Nb2CSi (R-3m), at 10 GPa | optB86b-vdW | computed VBM–CBM gap: 0.00 eV